Relaxed structures from a DFT study of Cd on Al's site at the Sb core of the 90° Shockley partial in AlSb (F-43m)

They can include metastable forms and reference structures, such as a clean host or a free molecule. Learned potentials proposed many of the starting structures, and made any amorphous part.

The defect in the dipole's cell (Al287CdSb288, charge -1), relaxed in r2SCAN:
576
Lattice="21.3824 -21.4636 0.0156 23.9224 21.4636 -0.0279 0 0 17.4789" pbc="T T T"
Al 24.756 -17.439 0.043
Sb 24.641 -14.761 0.021
Al 19.598 -13.85 0.035
Sb 19.567 -11.165 0.019
Sb 11.953 -11.138 0.025
Al 22.092 -10.279 0.004
Al 14.499 -10.248 0.012
Al 9.364 -6.663 0.033
Sb 39.464 -4.119 0.036
Sb 9.268 -3.986 0.035
Al 4.163 -3.129 0.048
Sb 41.677 -0.478 0.036
Sb 38.667 3.064 0.008
Al 41.135 4.035 0.022
Sb 33.35 6.644 0.033
Sb 18.207 6.745 -0.009
Al 20.706 7.628 -0.012
Al 35.89 7.62 0.039
Sb 20.72 10.296 0.007
Sb 28.272 10.265 -0.002
Al 15.72 11.115 0.017
Al 23.229 11.188 0.002
Al 30.807 11.163 0.017
Sb 23.178 13.862 0.02
Sb 30.768 13.852 0.011
Al 18.177 14.686 0.015
Al 25.692 14.754 0.015
Sb 25.568 17.43 0.027
Al 20.543 18.311 0.031
Sb 22.261 -18.339 0.061
Sb 17.075 -14.741 0.052
Sb 3.786 -0.461 0.141
Al 8.654 0.424 0.078
Al 1.24 0.452 0.107
Al 33.296 3.932 0.081
Sb 15.691 13.77 0.066
Al 34.721 -3.278 0.198
Al 15.099 0.671 0.304
Sb 35.269 -0.681 0.742
Al 12.737 0.657 1.396
Sb 13.321 -3.887 2.021
Sb 31.275 -0.539 2.019
Al 26.462 0.464 2.03
Sb 30.828 -11.193 2.147
Al 28.378 -6.741 2.147
Al 13.259 -6.592 2.124
Sb 28.466 -4.066 2.129
Al 30.973 -3.207 2.136
Al 15.968 -3.063 2.148
Al 23.546 -3.111 2.14
Sb 37.868 -0.631 2.067
Sb 23.905 -0.445 2.117
Sb 26.835 3.124 2.13
Sb 11.952 3.166 2.052
Al 29.415 3.986 2.137
Al 7.076 4.067 2.15
Al 14.397 4.142 2.136
Al 9.479 7.619 2.109
Al 20.993 -17.431 2.241
Sb 20.869 -14.755 2.216
Sb 28.37 -14.735 2.169
Al 15.736 -13.859 2.223
Al 23.381 -13.866 2.201
Sb 15.763 -11.157 2.204
Sb 23.338 -11.189 2.186
Al 33.347 -10.377 2.158
Al 18.295 -10.263 2.202
Al 25.845 -10.29 2.177
Al 10.698 -10.222 2.227
Sb 33.333 -7.731 2.152
Sb 18.333 -7.576 2.199
Sb 25.867 -7.617 2.163
Sb 10.703 -7.509 2.213
Al 20.873 -6.696 2.179
Sb 5.484 -4.006 2.237
Sb 21.005 -4.016 2.173
Al 38.243 -3.274 2.241
Sb 16.56 -0.446 2.234
Al 19.055 0.447 2.181
Sb 4.619 3.109 2.207
Sb 19.309 3.122 2.166
Cd 37.155 3.881 2.229
Al 21.818 4.032 2.158
Sb 21.933 6.709 2.172
Sb 29.517 6.677 2.166
Sb 37.132 6.709 2.205
Sb 14.462 6.781 2.166
Al 16.97 7.61 2.181
Al 24.452 7.608 2.168
Al 32.077 7.555 2.224
Sb 16.973 10.266 2.204
Sb 24.484 10.288 2.187
Sb 32.097 10.266 2.205
Al 19.465 11.174 2.198
Al 27.011 11.179 2.188
Sb 19.41 13.842 2.223
Sb 26.974 13.864 2.201
Al 21.907 14.744 2.211
Al 29.501 14.773 2.204
Sb 21.772 17.414 2.231
Al 24.265 18.328 2.213
Sb 23.894 20.999 2.242
Sb 18.48 -18.323 2.255
Al 35.824 -6.872 2.289
Al 8.01 -3.046 2.262
Al 5.1 0.452 2.295
Al 42.74 0.47 2.269
Sb 34.425 2.993 2.313
Sb 35.789 -4.227 2.409
Sb 7.701 -0.374 2.432
Al 33.689 0.457 2.551
Sb 12.782 -0.404 3.931
Al 30.04 0.443 4.147
Al 29.573 -10.352 4.336
Sb 29.555 -7.7 4.331
Sb 14.503 -7.51 4.347
Al 32.076 -6.932 4.332
Al 24.631 -6.716 4.343
Sb 32.061 -4.301 4.292
Sb 24.747 -4.039 4.325
Al 27.262 -3.141 4.301
Al 12.165 -2.998 4.267
Sb 27.542 -0.469 4.262
Al 22.699 0.461 4.341
Sb 15.566 3.11 4.3
Sb 23.048 3.127 4.342
Al 18.067 4.008 4.346
Al 25.588 4.032 4.327
Al 10.749 4.105 4.263
Sb 25.714 6.713 4.349
Sb 10.728 6.759 4.28
Al 13.223 7.621 4.346
Sb 13.213 10.264 4.343
Sb 22.263 -18.342 4.419
Al 24.76 -17.443 4.404
Sb 17.054 -14.768 4.396
Sb 24.629 -14.773 4.384
Al 19.581 -13.872 4.394
Al 27.127 -13.882 4.368
Sb 11.951 -11.155 4.418
Sb 19.558 -11.187 4.38
Sb 27.069 -11.216 4.357
Al 22.081 -10.298 4.369
Al 14.485 -10.221 4.377
Sb 22.115 -7.618 4.357
Al 17.066 -6.652 4.381
Al 9.45 -6.539 4.405
Sb 17.164 -3.964 4.383
Sb 9.48 -3.808 4.408
Al 4.131 -3.139 4.411
Al 19.753 -3.103 4.357
Sb 3.754 -0.47 4.413
Sb 41.401 -0.472 4.401
Sb 20.147 -0.442 4.423
Al 1.219 0.45 4.424
Al 15.286 0.423 4.397
Sb 30.621 3.071 4.368
Sb 8.255 3.245 4.364
Al 41.1 4.006 4.42
Sb 33.333 6.634 4.437
Sb 18.177 6.683 4.362
Al 20.68 7.593 4.36
Al 28.257 7.599 4.354
Al 35.883 7.598 4.38
Sb 20.705 10.269 4.379
Sb 28.299 10.292 4.369
Al 15.721 11.112 4.396
Al 23.214 11.172 4.375
Al 30.839 11.208 4.387
Sb 23.164 13.848 4.393
Sb 30.84 13.918 4.381
Al 18.155 14.72 4.418
Al 25.676 14.743 4.384
Sb 25.544 17.418 4.394
Al 20.502 18.336 4.414
Sb 39.422 -4.074 4.483
Al 38.785 0.439 4.482
Sb 38.601 3.077 4.488
Al 33.237 3.922 4.477
Sb 15.689 13.762 4.45
Al 34.471 -3.327 4.559
Al 8.83 0.654 4.708
Sb 33.905 -0.709 4.989
Al 11.193 0.646 5.783
Sb 31.268 -0.747 6.172
Sb 11.925 3.16 6.431
Sb 30.825 -11.212 6.518
Al 33.34 -10.38 6.541
Al 25.83 -10.314 6.539
Sb 33.32 -7.741 6.532
Sb 18.339 -7.592 6.549
Sb 25.835 -7.645 6.53
Al 28.345 -6.796 6.515
Al 20.877 -6.708 6.542
Sb 28.386 -4.131 6.492
Sb 21.007 -4.032 6.528
Sb 13.312 -3.882 6.542
Al 30.899 -3.377 6.456
Al 23.545 -3.124 6.515
Sb 23.903 -0.459 6.519
Al 26.412 0.482 6.467
Sb 19.278 3.112 6.538
Sb 26.813 3.137 6.53
Al 14.417 4.032 6.499
Al 21.8 4.016 6.526
Al 29.382 4.011 6.539
Sb 14.445 6.699 6.518
Sb 21.926 6.696 6.54
Al 9.483 7.596 6.481
Al 16.947 7.58 6.547
Al 24.446 7.598 6.536
Sb 18.498 -18.328 6.619
Al 21.008 -17.438 6.607
Sb 20.861 -14.762 6.58
Sb 28.364 -14.736 6.567
Al 15.79 -13.851 6.579
Al 23.374 -13.878 6.57
Sb 15.764 -11.157 6.557
Sb 23.323 -11.202 6.557
Al 18.302 -10.275 6.562
Al 10.694 -10.218 6.595
Sb 10.702 -7.509 6.59
Al 35.798 -6.834 6.635
Al 13.256 -6.59 6.553
Sb 5.463 -4.037 6.58
Al 7.976 -3.068 6.574
Al 15.925 -3.031 6.594
Al 4.889 0.44 6.627
Al 18.837 0.454 6.602
Al 42.693 0.456 6.585
Sb 4.609 3.116 6.577
Al 37.297 3.999 6.625
Al 7.078 4.069 6.574
Sb 29.509 6.695 6.553
Sb 37.182 6.693 6.573
Al 32.07 7.566 6.607
Sb 16.964 10.243 6.575
Sb 24.48 10.277 6.553
Sb 32.094 10.274 6.584
Al 19.456 11.164 6.566
Al 27.006 11.168 6.554
Sb 19.408 13.836 6.594
Sb 26.965 13.849 6.561
Al 21.9 14.756 6.577
Al 29.49 14.75 6.56
Sb 21.768 17.434 6.597
Al 24.266 18.338 6.58
Sb 23.894 21.01 6.58
Sb 35.716 -4.176 6.724
Al 38.133 -3.158 6.657
Sb 37.653 -0.501 6.745
Sb 7.378 -0.448 6.666
Sb 34.723 3.09 6.657
Sb 16.227 -0.361 6.759
Al 35.101 0.457 7.025
Sb 11.152 -0.434 8.298
Al 30.279 0.419 8.44
Al 11.792 -3.03 8.632
Sb 27.702 -0.465 8.58
Al 10.76 4.094 8.627
Al 27.115 -13.851 8.739
Sb 27.065 -11.194 8.728
Al 29.575 -10.352 8.704
Al 14.501 -10.257 8.747
Al 22.087 -10.284 8.743
Sb 29.559 -7.7 8.701
Sb 14.537 -7.562 8.714
Sb 22.115 -7.604 8.735
Al 32.079 -6.924 8.713
Al 17.092 -6.687 8.739
Al 24.636 -6.712 8.719
Sb 32.066 -4.294 8.658
Sb 17.223 -4.011 8.728
Sb 24.755 -4.031 8.705
Al 19.789 -3.124 8.724
Al 27.277 -3.13 8.673
Sb 20.17 -0.463 8.719
Al 22.697 0.462 8.697
Sb 8.318 3.114 8.728
Sb 23.03 3.127 8.718
Sb 30.738 3.063 8.676
Sb 15.644 3.26 8.721
Al 25.567 4.037 8.714
Al 18.133 4.085 8.726
Sb 10.72 6.747 8.667
Sb 18.207 6.74 8.733
Sb 25.697 6.712 8.727
Al 13.226 7.59 8.701
Al 20.706 7.624 8.726
Al 28.238 7.592 8.735
Sb 13.214 10.24 8.707
Sb 20.723 10.292 8.743
Sb 28.27 10.274 8.746
Al 23.228 11.19 8.738
Al 25.693 14.757 8.748
Sb 22.264 -18.345 8.79
Al 24.757 -17.448 8.776
Sb 24.629 -14.775 8.755
Sb 17.08 -14.733 8.773
Al 19.607 -13.849 8.767
Sb 11.959 -11.167 8.778
Sb 19.563 -11.166 8.755
Al 9.367 -6.662 8.776
Sb 39.402 -4.052 8.823
Sb 9.272 -3.986 8.775
Al 4.167 -3.127 8.778
Sb 41.505 -0.447 8.807
Al 1.229 0.446 8.801
Al 8.663 0.426 8.812
Sb 38.603 3.145 8.82
Al 33.376 3.889 8.835
Al 41.134 4.049 8.77
Sb 33.356 6.61 8.798
Al 35.894 7.583 8.762
Al 15.712 11.125 8.754
Al 30.807 11.165 8.766
Sb 15.672 13.787 8.797
Sb 23.18 13.865 8.752
Sb 30.771 13.853 8.754
Al 18.145 14.735 8.773
Sb 25.572 17.432 8.752
Al 20.493 18.345 8.78
Al 34.485 -3.331 8.929
Sb 3.78 -0.461 8.857
Al 38.949 0.478 8.861
Al 15.1 0.673 9.047
Sb 34.083 -0.696 9.345
Al 12.737 0.66 10.138
Sb 31.406 -0.706 10.537
Sb 13.32 -3.89 10.763
Al 30.949 -3.337 10.827
Al 26.49 0.467 10.796
Sb 11.949 3.169 10.794
Sb 28.371 -14.735 10.908
Al 23.388 -13.866 10.939
Sb 23.336 -11.191 10.926
Sb 30.829 -11.195 10.89
Sb 15.772 -11.144 10.945
Al 33.352 -10.38 10.909
Al 18.309 -10.257 10.944
Al 25.842 -10.301 10.918
Sb 33.335 -7.736 10.906
Sb 18.339 -7.572 10.941
Sb 25.856 -7.63 10.904
Al 28.368 -6.777 10.886
Al 20.88 -6.693 10.924
Al 13.26 -6.595 10.865
Sb 28.429 -4.104 10.858
Sb 21.014 -4.013 10.922
Al 15.966 -3.066 10.893
Al 23.557 -3.108 10.895
Sb 23.928 -0.443 10.878
Al 19.044 0.447 10.937
Al 42.789 0.483 10.95
Sb 4.624 3.11 10.941
Sb 19.299 3.121 10.911
Sb 26.858 3.129 10.876
Al 21.805 4.034 10.905
Al 29.45 3.981 10.871
Al 7.081 4.068 10.887
Al 14.393 4.147 10.878
Sb 21.929 6.71 10.912
Sb 29.527 6.673 10.907
Sb 14.458 6.788 10.911
Al 9.481 7.618 10.852
Al 16.967 7.614 10.918
Al 24.445 7.616 10.911
Sb 16.971 10.271 10.935
Sb 24.482 10.294 10.925
Al 19.465 11.174 10.927
Al 27.006 11.189 10.928
Sb 19.415 13.843 10.941
Sb 26.974 13.872 10.936
Al 21.909 14.752 10.937
Al 29.501 14.78 10.94
Sb 21.78 17.425 10.943
Al 24.275 18.329 10.935
Sb 23.926 21.001 10.943
Sb 18.5 -18.312 10.982
Al 21.012 -17.423 10.97
Sb 20.877 -14.748 10.952
Al 15.809 -13.837 10.967
Al 10.702 -10.231 10.969
Sb 10.705 -7.515 10.954
Al 35.814 -6.821 11.006
Sb 5.487 -4.001 10.97
Al 38.17 -3.138 11.019
Al 8.012 -3.041 10.997
Sb 16.552 -0.448 10.984
Al 5.103 0.453 11.014
Al 37.311 4.028 10.998
Sb 37.196 6.713 10.957
Al 32.089 7.544 10.977
Sb 32.101 10.258 10.95
Sb 35.746 -4.159 11.097
Sb 37.775 -0.465 11.1
Sb 34.769 3.056 11.058
Sb 7.704 -0.37 11.163
Al 35.208 0.42 11.455
Sb 12.772 -0.403 12.672
Al 30.354 0.437 12.821
Sb 27.77 -0.458 12.936
Sb 32.093 -4.264 13.039
Al 27.323 -3.118 13.048
Al 12.159 -2.998 13.007
Sb 15.56 3.11 13.041
Sb 30.768 3.08 13.047
Al 10.748 4.109 13.006
Sb 10.728 6.765 13.025
Sb 22.277 -18.336 13.149
Al 24.772 -17.438 13.14
Sb 24.636 -14.766 13.125
Al 27.134 -13.874 13.109
Al 19.623 -13.844 13.141
Sb 19.578 -11.164 13.124
Sb 27.079 -11.206 13.099
Al 22.101 -10.279 13.113
Al 29.583 -10.338 13.079
Al 14.496 -10.218 13.124
Sb 29.574 -7.683 13.076
Sb 22.137 -7.6 13.101
Sb 14.507 -7.508 13.089
Al 32.094 -6.901 13.084
Al 17.071 -6.65 13.124
Al 24.656 -6.698 13.089
Al 9.447 -6.534 13.14
Sb 17.168 -3.962 13.126
Sb 24.794 -4.018 13.07
Sb 9.475 -3.804 13.146
Al 4.137 -3.137 13.144
Al 19.758 -3.1 13.102
Sb 3.776 -0.466 13.138
Al 15.274 0.425 13.14
Al 1.25 0.458 13.134
Al 22.715 0.462 13.092
Sb 23.049 3.131 13.079
Sb 8.253 3.25 13.106
Al 18.058 4.013 13.088
Al 25.589 4.036 13.057
Al 41.16 4.059 13.148
Sb 18.173 6.687 13.099
Sb 25.712 6.717 13.085
Al 13.222 7.633 13.094
Al 20.677 7.594 13.096
Al 28.256 7.604 13.086
Sb 13.214 10.279 13.099
Sb 20.707 10.267 13.107
Sb 28.296 10.298 13.104
Al 15.724 11.129 13.122
Al 23.213 11.175 13.11
Al 30.835 11.215 13.122
Sb 23.168 13.85 13.12
Sb 30.836 13.925 13.118
Al 18.173 14.723 13.13
Al 25.679 14.746 13.119
Sb 25.551 17.42 13.121
Al 20.543 18.341 13.137
Sb 17.1 -14.727 13.152
Sb 11.967 -11.166 13.152
Sb 39.46 -4.07 13.157
Sb 20.159 -0.44 13.17
Sb 41.64 -0.443 13.156
Al 39.128 0.507 13.155
Sb 38.636 3.155 13.162
Al 33.417 3.88 13.228
Sb 33.371 6.604 13.172
Al 35.906 7.585 13.154
Sb 15.698 13.782 13.156
Al 34.524 -3.327 13.317
Al 8.818 0.657 13.449
Sb 34.196 -0.694 13.824
Al 11.182 0.645 14.525
Sb 31.478 -0.654 14.946
Sb 28.473 -4.078 15.243
Al 30.996 -3.28 15.214
Sb 23.993 -0.452 15.231
Al 26.541 0.465 15.151
Sb 26.846 3.132 15.23
Sb 11.922 3.157 15.172
Al 14.413 4.031 15.24
Al 29.417 3.998 15.211
Al 9.486 7.611 15.225
Al 21.03 -17.423 15.339
Sb 20.882 -14.746 15.331
Sb 28.368 -14.727 15.311
Al 23.393 -13.861 15.315
Al 15.811 -13.836 15.337
Sb 23.344 -11.183 15.3
Sb 30.833 -11.193 15.264
Sb 15.775 -11.144 15.304
Al 18.313 -10.263 15.307
Al 25.851 -10.288 15.281
Al 33.341 -10.339 15.294
Al 10.694 -10.211 15.322
Sb 33.335 -7.69 15.295
Sb 18.35 -7.582 15.29
Sb 25.872 -7.615 15.274
Sb 10.7 -7.503 15.32
Al 20.889 -6.698 15.283
Al 28.386 -6.75 15.26
Al 13.255 -6.587 15.292
Sb 5.456 -4.034 15.321
Sb 21.029 -4.022 15.266
Sb 13.309 -3.88 15.281
Al 38.231 -3.184 15.342
Al 7.97 -3.066 15.315
Al 23.573 -3.111 15.251
Al 15.923 -3.03 15.332
Sb 37.995 -0.506 15.311
Al 18.835 0.458 15.337
Al 42.862 0.483 15.333
Sb 4.606 3.12 15.321
Sb 19.277 3.116 15.274
Al 21.8 4.022 15.26
Al 7.076 4.075 15.318
Sb 14.445 6.698 15.258
Sb 21.924 6.702 15.278
Sb 29.52 6.687 15.264
Sb 37.207 6.707 15.341
Al 16.944 7.586 15.283
Al 24.444 7.602 15.272
Al 32.078 7.569 15.326
Sb 16.963 10.25 15.305
Sb 24.478 10.281 15.291
Sb 32.095 10.277 15.307
Al 19.462 11.153 15.294
Al 27.004 11.17 15.292
Sb 19.424 13.82 15.305
Sb 26.961 13.851 15.302
Al 21.916 14.745 15.31
Al 29.486 14.754 15.298
Sb 21.798 17.418 15.318
Al 24.291 18.333 15.316
Sb 24.01 21.013 15.325
Sb 18.528 -18.315 15.354
Al 35.841 -6.853 15.37
Sb 35.814 -4.207 15.444
Sb 7.369 -0.446 15.409
Al 4.878 0.442 15.374
Al 37.35 4.014 15.368
Sb 16.226 -0.361 15.496
Sb 34.797 3.067 15.462
Al 35.553 0.482 15.786
Sb 11.144 -0.434 17.041
Al 30.358 0.456 17.239
Sb 27.768 -0.458 17.318
Al 29.604 -10.292 17.446
Sb 29.621 -7.622 17.448
Sb 32.201 -4.084 17.449
Sb 24.781 -4.02 17.441
Al 27.309 -3.116 17.417
Al 11.788 -3.03 17.371
Sb 20.19 -0.459 17.437
Al 22.724 0.462 17.396
Sb 23.042 3.129 17.44
Sb 30.69 3.108 17.39
Al 25.585 4.028 17.425
Al 10.757 4.093 17.368
Sb 10.72 6.746 17.406
Al 13.225 7.59 17.44
Sb 13.218 10.241 17.444
Al 27.128 -13.825 17.482
Sb 27.093 -11.16 17.47
Sb 14.539 -7.555 17.452
Sb 22.126 -7.598 17.473
Al 32.133 -6.761 17.467
Al 17.093 -6.682 17.476
Al 24.648 -6.701 17.457
Sb 17.226 -4.006 17.462
Al 19.792 -3.118 17.453
Al 39.18 0.449 17.461
Sb 8.314 3.114 17.471
Sb 15.647 3.257 17.458
Al 18.135 4.089 17.463
Sb 25.702 6.705 17.454
Al 28.245 7.579 17.459
